At the r²SCAN+rVV10 level, the band of the symmetric stretch of H bonded to B and Ge (mixed with the antisymmetric stretch of H bonded to B and Ge; one mode per cell) at the reacting site after the step B2H6(g) → BH3* + BH3(g) (at the two atoms of one dimer (bare Ge and bare Ge)) on otherwise H-covered Si(001)-2×1, with its top layer of Ge (2.4 nm² surface cell) (remark: the product may have lower forms) shows a share of the assigned vibration in the band of 72 %.

According to r²SCAN+rVV10, the band of the rock of CH2 bonded to C and N (mixed with the rock of CH3 bonded to C; 2 modes per cell) at the reacting site after the step Hf(NEtMe)4 → Hf(NEtMe)3* + NEtMe* on bare α-quartz SiO2(0001), closed by siloxane bridges (1.4 nm² surface cell) (remark: the product may have lower forms) has a share of the assigned vibration in the band of 47 %.